DFT results

Mn$_{3}$PtNi$_{2}$Sb$_{3}$ (space group P3m1) | PBEsol | volume 17.4 Å³/atom
CrMoN$_{2}$ (space group Pmm2) | PBEsol | formation energy -0.61 eV/atom
B1 CdTe | PBEsol | density of states within about 0.2 eV of the Fermi level 0.442 states/eV per atom | mean Fermi velocity 5.990 10⁵ m/s
Fe4SbAs (space group P4mm), -2.4% biaxial strain in the (110) plane | PBEsol | density of states within about 0.2 eV of the Fermi level 0.933 states/eV per atom | spin polarisation near the Fermi level -41.36 % | largest spin moment on one atom 2.403 μB | energy relative to the unstrained cell 13.55 meV/atom | mean in-plane stress, positive in tension -6.481 GPa
Sn$_{2}$GeSi (space group Pmm2), ε$_{biax}$ = +1% in the (001) plane | PET-OMat-S (machine-learned potential) (remark: without LO-TO splitting) | highest zone-center phonon 320 cm-1
CoZnOTe (space group R3m), ε$_{biax}$ = +0.5% in the (0001) plane | optB86b-vdW | density of states within about 0.2 eV of the Fermi level 0.512 states/eV per atom | mean Fermi velocity 2.337 10⁵ m/s
C$_{2}$SiN$_{4}$ (space group I$\bar{4}$2d) | PBEsol | electron effective mass 0.51 m_e
Sr$_{2}$PbZrO$_{6}$ (space group Fm$\bar{3}$m) | SCAN | computed band gap 2.91 eV
ScSbSe2Te, sheet | LDA | ionization potential 5.82 eV
Ga$_{2}$AlP$_{3}$ (space group I$\bar{4}$m2), ε$_{biax}$ = +2% in the (110) plane | GFN1-xTB (tight binding) | energy relative to the unstrained cell 5.541 meV/atom | mean in-plane stress, positive in tension 1.964 GPa
CuAlCr$_{2}$Se$_{6}$ (space group R3) | LAK (remark: doubtful: it includes the strain energy of another functional's geometry) | formation energy -0.50 eV/atom
Hf$_{3}$S$_{4}$Se$_{2}$, 2D form | PBEsol | ionization potential 5.96 eV
Fe$_{2}$Pt$_{3}$Pd$_{3}$ (space group P4mm), ε$_{biax}$ = -2.25% in the (001) plane | PBEsol | magnetic moment 1.06 μB/atom
CdZnNb$_{2}$Se$_{7}$ (space group C2) | LDA (remark: doubtful: it includes the strain energy of another functional's geometry) | formation energy -0.40 eV/atom
YScTa$_{2}$O$_{8}$ (space group P2), ε$_{biax}$ = +0.75% in the (010) plane | PBEsol | computed smallest direct gap 4.129 eV
SnSi$_{3}$ (space group P3m1), under uniaxial strain of +1.6% in the [11$\bar{2}$0] direction | GFN1-xTB (tight binding) (remark: without LO-TO splitting) | highest zone-center phonon 446 cm-1